{"formula": "β-silicon nitride", "case": "(Si_{N} + H_{i}) complex, charge +1, spin 1/2, on the N site with 3 Si at a mean 1.74 Å, about Cs symmetry, nucleus: N with 3 Si at 1.75 to 1.77 Å, 2.57 Å from the atom with the most spin, mean of 2 alike", "xc": "HSE06", "remark": "this charge is never the stable one", "isotropic ¹⁴N hfcc [MHz]": 26.8, "nitrogen-14 anisotropic hyperfine parameter (A∥ − a)/2 [MHz]": 6.41, "¹⁴N nuclear quadrupole coupling constant [MHz]": -1.86, "EFG asymmetry parameter η": 0.53, "N↑ − N↓ in the atom's Voronoi cell [electrons]": 0.122, "s-orbital spin population in the atom's PAW sphere [electrons]": 0.010}